Task: estimate the r2SCAN result for AgPd2As (P4/mmm, no. 123).
Answer: average Bader charge of Pd -0.11 e, average Bader charge of Ag 0.08 e and average Bader charge of As 0.14 e